Calculated properties

[revTPSS] Cd2HgMg3S6 (space group Cm), neutral cadmium vacancy (site 2 of 2), 36 atoms/cell: total spin moment ms of the cell = 2 μB, maximum local spin moment = 0.227 μB
[r²SCAN+D3(BJ)-ATM] CuS4SrTa (space group P21/m), palladium-for-copper substitution, substitution level 1/4 (remark: doubtful: it relaxed to a cell whose proportions differ from the given one's by over 8%): total spin moment ms of the cell = 1 μB, maximum local spin moment = 0.485 μB
[DFT-PBEsol] AlCoNbNi (space group F-43m), neutral aluminum antisite on the nickel site, 32 atoms/cell (remark: doubtful): total spin moment ms of the cell = 3.427 μB
[TASK] YCd2BiO6 (space group R3), neutral Bi vacancy, 40-atom cell: total spin moment ms of the cell = 4.997 μB, maximum local spin moment = 0.762 μB
[DFT-r2SCAN] Ag2Cl4Zn (space group I-4), neutral chlorine vacancy, 35 atoms/cell: total spin moment ms of the cell = 1 μB, maximum local spin moment = 0.118 μB
[optB88-vdW] TaCo2 (space group Fd-3m), Re substituting for Co, 1 in 16 (remark: doubtful): total spin moment ms of the cell = 2.416 μB
[DFT-r2SCAN] HgS2TeZn2 (space group P3m1), neutral sulfur antisite on the mercury site, 24 atoms/cell (remark: doubtful: the moment doesn't fit the electron count, so bands are partly filled on this k-mesh): total spin moment ms of the cell = 0.747 μB, maximum local spin moment = 0.220 μB
[LMBJ] γ-Ge3N4, tungsten-for-germanium substitution (6-fold site), substitution level 1/24: total spin moment ms of the cell = 2 μB, maximum local spin moment = 1.508 μB
[MGGAC] Ta2O5 (space group Cmmm), Mo substituting for Ta, 12.5% Mo: total spin moment ms of the cell = 1.004 μB, maximum local spin moment = 0.855 μB
[DFT (LDA)] Al2GaInP4 (space group R3m), neutral aluminum vacancy (site 2 of 2), 32 atoms/cell (remark: doubtful): total spin moment ms of the cell = 0.999 μB
[r²SCAN+rVV10] CoMg2O6W (space group R3), silver-for-magnesium substitution (site 1 of 2), substitution level 1/8: total spin moment ms of the cell = 13 μB
[BLYP] β-MgMoO4 (space group C2/m), P substituting for Mg (site 2 of 2), 1 in 4: total spin moment ms of the cell = 0.999 μB, maximum local spin moment = 0.319 μB
[DFT-PBEsol] HgMgS2 (space group I-42d), neutral magnesium vacancy, 40 atoms/cell (remark: doubtful: the moment doesn't fit the electron count, so bands are partly filled on this k-mesh): total spin moment ms of the cell = 1.122 μB, maximum local spin moment = 0.115 μB
[DFT-r2SCAN] BaBiBrCa (space group R-3m), neutral calcium vacancy, 32 atoms/cell: total spin moment ms of the cell = 2 μB, maximum local spin moment = 0.297 μB
[vdW-DF2] Ca2TiO4 (space group Fddd), neutral Ca vacancy, 28-atom cell: total spin moment ms of the cell = 2 μB, maximum local spin moment = 0.361 μB
[DFT-r2SCAN] HfV2O6 (space group C2/m), Sb substituting for V, 1 in 6: total spin moment ms of the cell = 4 μB, maximum local spin moment = 0.791 μB
[DFT-PBEsol] OSU (space group P4/nmm), chlorine-for-sulfur substitution, substitution level 1/8: total spin moment ms of the cell = 16.34 μB, maximum local spin moment = 1.655 μB
[r²SCAN+D3(BJ)-ATM] CaGeSr (space group P31m), zirconium-for-strontium substitution, substitution level 1/9: total spin moment ms of the cell = 2 μB, maximum local spin moment = 0.967 μB
[DFT-r2SCAN] Al3Ga2N8Sc3 (space group P3m1), iron-for-gallium substitution (site 2 of 2), substitution level 1/6: total spin moment ms of the cell = 5 μB, maximum local spin moment = 3.783 μB
[DFT-r2SCAN] Ag2HfRb2S4 (space group C222), niobium-for-hafnium substitution, substitution level 1/4: total spin moment ms of the cell = 1 μB, maximum local spin moment = 0.588 μB
[LAK] MgO3Si post-perovskite, scandium-for-magnesium substitution, substitution level 1/6: total spin moment ms of the cell = 1 μB, maximum local spin moment = 0.756 μB
[OFR2] In4N5Sc (space group Cm), neutral interstitial nitrogen, 30 atoms/cell: total spin moment ms of the cell = 1.074 μB, maximum local spin moment = 0.384 μB
[DFT-PBEsol] Cd7Se5Te3Zn (space group P3m1), neutral cadmium vacancy (site 5 of 7), 48 atoms/cell (remark: doubtful: the moment doesn't fit the electron count, so bands are partly filled on this k-mesh): total spin moment ms of the cell = 0.667 μB, maximum local spin moment = 0.084 μB
[DFT-r2SCAN] wurtzite-derived BeN2Si, bismuth-for-silicon substitution, substitution level 1/16: total spin moment ms of the cell = 1 μB, maximum local spin moment = 0.194 μB